amorphous-phase Ga2O3, Ga atom (with a share of the trapped electrons; neighbours O at 1.88, 1.95 and 1.97 Å; nearest metal Ga at 2.42 Å; 1.38 Å from the defect) at an O vacancy with one H 2.1 Å away (charge -1; as H on metal; the missing O was bonded to 3 Ga; the metals nearest to the vacant site are Ga at 1.4 Å, Ga at 1.6 Å, Ga at 2.2 Å, Ga at 3.2 Å and Ga at 3.6 Å) by r²SCAN ΔSCF (remark: not checked against measurements; a learned potential made the glass; metals trap two of the electrons; without the cell's charged background, about 0.2 eV higher per unit of positive charge) → XPS chemical shift ΔE_b of the Ga 2p level relative to its mean in the defect-free film -0.24 eV
amorphous oxide of Ga and Zn in the atomic ratio 1:1, Ga atom (with a share of the trapped electrons; neighbours O at 1.85, 1.86 and 1.94 Å; nearest metal Ga at 2.31 Å; 1.98 Å from the defect) at an O vacancy holding one H (charge -1; as H on metal; the missing O was bonded to 2 Ga and 1 Zn; nearest metals Ga at 1.4 Å, Ga at 2.0 Å, Zn at 2.0 Å, Ga at 3.3 Å and Ga at 3.5 Å) by HSE06 ΔSCF on r²SCAN geometries (remark: not checked against measurements; a learned potential made the glass; metals trap two of the electrons; includes a lasting rearrangement of the glass; without the cell's charged background, about 0.2 eV higher per unit of positive charge) → XPS chemical shift ΔE_b of the Ga 2p level relative to its mean in the defect-free film -0.66 eV